compound; system; functional; remark; interlayer relaxation between cation layers 7 and 8 relative to the bulk (numbered from the positive polar surface) [%]
vacuum-separated Hf0.5Zr0.5O2 (011) slab containing 8 cation planes and constructed from the non-centrosymmetric orthorhombic structure (space group Pca2_1); 2 H2O adsorbed for every 37 Å² of each face, alternately stacked Hf and Zr planes, polar direction parallel to c; r2SCAN+rVV10; "not checked against measurements; it may have no barrier to the lower form; only metastable"; -8.4
vacuum-separated ZrO2 (101) slab containing 8 cation planes and constructed from the non-centrosymmetric orthorhombic structure (space group Pca2_1); uncapped clean surfaces, c-axis polar; r2SCAN+rVV10; "this method missed its lab check; it may have no barrier to the lower form; only metastable"; -12.2